Calculated properties

r²SCAN predicts that LiMg$_{2}$AlS$_{4}$ in I$\bar{4}$, #82 has a volume per atom of 21.2 Å³ per atom.